Simulation summary

DFT (r2SCAN) predicts that the Rh(Si) defect in tetragonal Pt₂Si (substitution level 1/8) (remark: doubtful) has a substitution energy of 3.83 eV.
DFT (PBEsol) predicts that the In(Mg) defect (9-fold site) in ordered Ba₀.₇₅Ca₀.₂₅Mg (P4/mmm, tetragonal) (substitution level 1/16) has a substitution energy of -0.90 eV.
PET-OMat-S (machine-learned potential) gives the S(N) defect (next to 6 Al) in Al₃N₆Sc₂Y (P-3m1, trigonal) (substitution level 1/24) a substitution energy of 1.09 eV.
WC gives the Hf(Ag) defect in chalcopyrite AgInTe₂ (substitution level 1/10) (remark: doubtful: it includes the strain energy of another functional's geometry) a substitution energy of 1.17 eV.
r2SCAN+SOC gives the Sn(Bi) defect in BiInMg₂ (P4/mmm, tetragonal) (substitution level 1/8) (remark: doubtful: it includes the strain energy of another functional's geometry) a substitution energy of -0.08 eV.
hybrid DFT (HSE06) predicts that the Ni(Zn) defect in Au₂PtZn (P4mm, tetragonal) (substitution level 1/8) (remark: doubtful) has a substitution energy of 1.09 eV.
PET-MAD-S 1.6 (machine-learned potential) gives Cd substituting for Al in Sr3Ga2Al2 (C2/m) (1 in 8) a substitution energy of 0.14 eV.
DFT (PBEsol) predicts that the Pb(Al) defect in ordered Fe₃Ga₀.₅Al₀.₅ (P4/mmm, tetragonal) (substitution level 1/4) has a substitution energy of 2.48 eV.
r2SCAN+rVV10 gives the Zn(Cu) defect in Al₅CuHf (P4/mmm, tetragonal) (substitution level 1/4) a substitution energy of 1.13 eV.
DFT (PBEsol) gives the Ag(Ni) defect (next to 4 Co and 8 Ni) in CoCuNi₆ (P4/mmm, tetragonal) (substitution level 1/24) a substitution energy of 1.33 eV.
DFT (PBEsol) gives the Pb(In) defect (site 1 of 4) in Al₂GaIn₄N₇ (Cm, monoclinic) (substitution level 1/8) a substitution energy of 2.12 eV.
MACE-MPA-0 (machine-learned potential) gives the Si(O) defect (6-fold site) in A-type La₂O₃ (substitution level 1/18) a substitution energy of 7.59 eV.